Calculated properties

weberite-type Ag2CoAlF7, neutral vacant F site (next to 1 Al), 44-atom cell by DFT-HSE06 -> calculated largest energy gap near the Fermi level 1.343 eV, calculated highest occupied to lowest unoccupied eigenvalue gap 0.829 eV, total spin magnetic moment of the cell 13 μ_B, highest spin moment of any atom 2.728 μ_B
Y4AuAsSe2 (P2/m, No. 10), neutral vacant Au site, 32-atom cell by DFT-r2SCAN -> N(E) within ~0.4 eV of EF 0.508 states/eV per atom
SrTiNiAs2 (I-4m2), (100) surface, 3.9 Å film by PBEsol+DMFT -> largest paramagnetic-state d-shell local moment at long times 0.274 μ_B, largest unscreened (instantaneous) d-shell local moment 1.609 μ_B
HgZnSeTe (11-20) surface (P3m1, No. 156), 8.6 Å film by DFT-PBEsol -> surface energy γ 0.15 J/m²
WO3 (Pbcm), S substituting for O (site 1 of 3), 1 in 24 by DFT (LDA) (remark: doubtful: it includes the strain energy of another functional's geometry) -> substitution energy 3.87 eV
Pd6ZnBi (P4/mmm, No. 123), neutral vacant Zn site, 32-atom cell by vdW-DF3-opt2 -> N(E) within ~0.4 eV of EF 0.744 states/eV per atom
CoNi3 (1 1 0) surface (P4/mmm, No. 123), 5.2 Å film by MEAM (force field) -> surface energy γ 1.95 J/m²
RhAg2F8 (1 0 0) surface (C2/m, No. 12), 14.5 Å film by DFT-HSE06 -> highest spin moment of any atom 0.958 μ_B
Cu3NiV4O14 (P1, No. 1) by MACE-MPA-0 (machine-learned potential) -> volume per atom 14.1 A^3/atom
Y4ScCu5 (1 1 0) surface (P4/mmm, No. 123), 9.6 Å film by DFT (LDA) (remark: doubtful: it includes the strain energy of another functional's geometry) -> surface energy γ 1.32 J/m²
Au2GeBi2 (P-1) by DFT-HSE06 -> calculated band gap Eg 0.00 eV
Nb3V8Mo (P3m1) by DFT-r2SCAN -> N(E) within ~0.4 eV of EF 0.831 states/eV per atom